DFT results

r2SCAN gives Mg migration by the vacancy mechanism in Nb4N3 (I4/mmm) (on Nb's site, paired with a vacancy of Nb) (remark: not checked against measurements; activation energies built on it missed their lab check) a migration barrier within the (001) plane of 3.64 eV, an upper bound on the barrier to 3D long-range migration, E_m of 4.56 eV and a peak energy of the highest impurity–vacancy exchange step, measured from the most strongly bound impurity–vacancy pair of 2.49 eV.

r2SCAN+rVV10 gives the reaction GeH4(g) + NH2* → NH(GeH3)* + H2(g) (exchange with a surface group; the two bonds swap partners) at a surface In atom on otherwise H-covered InN(0001) (H on three top atoms in four, a neighbouring In bears H, 1.30 nm² cell) (remark: the saddle may be that of another motion; the surface rearranged as it relaxed) a zero-point correction to the activation barrier from an intermediate of -0.14 eV and a zero-point vibrational energy (ZPVE) correction to the TS energy, relative to the separated reactants of -0.09 eV.